DFT results

[GGA-PBEsol] CaGaAsO in P6₃mc, No. 186, sheared by +1.5% between the [0001] and [11̄00] axes (remark: doubtful): electron band mass = 0.13 mₑ
[AM05] MgAg2TiSe4 in I-4 (remark: doubtful): electron band mass = 0.97 mₑ
[rev-vdW-DF2] zirconium molybdate in P3̄m1, No. 164, +1% strain applied along the [112̄0] axis (remark: doubtful: the cells may differ in a second way, such as a distortion that only some of them made, so their differences needn't come from the stated change): electron band mass = 1.02 mₑ
[r²SCAN] Rb₂CaCl₂Br₂ in I4/mmm, No. 139: electron band mass = 0.40 mₑ
[optB88-vdW] SnGe2SeTe2 in Immm (remark: doubtful: the gap is so narrow that the bands may be inverted): electron band mass = 0.09 mₑ
[mBEEF] Cs₂GeCl₅Br in I4mm, No. 107: electron band mass = 0.72 mₑ
[r²SCAN] CdBe₄S₃Te₂ in Imm2, No. 44, sheared by +3.38% between the [001] and [100] axes: electron band mass = 0.64 mₑ
[GGA-PBEsol] BaSrRhH₅ in Imm2, No. 44, -1.2% strain applied along the [100] axis: electron band mass = 0.66 mₑ
[r²SCAN+rVV10] C₇H₈S in P2₁, No. 4, pressure: 2 GPa: electron band mass = 1.15 mₑ
[rVV10] C3H3IO2 in Cmce, at 0.5 GPa: electron band mass = 1.95 mₑ
[r²SCAN] IrAsTe in Pca21, -1.5% uniaxial strain along [010]: electron band mass = 0.79 mₑ
[r²SCAN] BeMn2Se2Te in P3m1 (remark: not the ground state): electron band mass = 2.24 mₑ
[r²SCAN+rVV10] C6H12N2PdS4 in P-1, -3% biaxial strain in the (100) plane (remark: doubtful): electron band mass = 7.10 mₑ
[HSE] MgGaF₅ in C2/c, No. 15, -3.6% biaxial strain parallel to (100): electron band mass = 0.56 mₑ
[GGA-PBEsol] Ba2CaB6O12 in R-3: electron band mass = 0.54 mₑ
[GGA-PBEsol] KBa₂O₆Br in Fm3̄m, No. 225: electron band mass = 0.60 mₑ